Simulation summary

| Crystal | System | Theory | Remark | Result |
|---|---|---|---|---|
| In-P bond breaking by H3PO4(aq) in InP modeled as an InCl2(H2O)-PH2 cluster | plus 3 explicit H2O, etchant conc. 1 M, route beginning with attachment of the incoming group to the metal | ωB97M-V/C-PCM//B3LYP-D4 | this method missed its lab check; the change with temperature is unreliable; the metal has fewer neighbors than in many solids, so may react far more easily than its film; the metal may hold too few waters; ωB97M-V's barriers on metals are below measured ones | common logarithm of the transition-state theory (TST) rate per bond per second in 1 molar etchant at 80 °C 3.2; common logarithm of the transition-state theory (TST) rate per bond per second in 1 molar etchant at 160 °C 3.3 |
| the aqueous cleavage of the Si-Br bond of SiH(SiH3)2-Br (a cluster model of silicon after a halogen's etch) by acid hydrolysis with H3O⁺ | 3 further explicit waters, etchant at 1 mol/L, associative path | LC-ωPBE-D3(BJ)/SMD//B3LYP-D4 | this method missed its lab check; the change with temperature is unreliable; probably too high, as the hydronium must stay beside the bond | common logarithm of the transition-state theory (TST) rate per bond per second in 1 molar etchant at 80 °C 2.4; common logarithm of the transition-state theory (TST) rate per bond per second in 1 molar etchant at 160 °C 2.3 |
| Ge-Ge bond oxidation by aqueous peracetic acid (Ge cluster model Ge(OH)3-GeH3) | multistep oxidation in 1 M etchant with 3 extra explicit solvent waters | ωB97M-V/C-PCM//B3LYP-D4 | this method missed its lab check; the change with temperature is unreliable; ωB97M-V's barriers for Ge and SiGe are far above those from measured etch rates | common logarithm of the transition-state theory (TST) rate per bond per second in 1 molar etchant at 80 °C -7.8 |
| aqueous-phase scission of the Si-C linkage by F⁻ in the Si(OH)3-CH3 cluster representing a low-κ organosilicate dielectric | 3 additional explicit water molecules, 1 M etchant, associative mechanism | PBE0-D3(BJ)/SMD//B3LYP-D4 | this method missed its lab check; the change with temperature is unreliable | common logarithm of the transition-state theory (TST) rate per bond per second in 1 molar etchant at 80 °C -11.8 |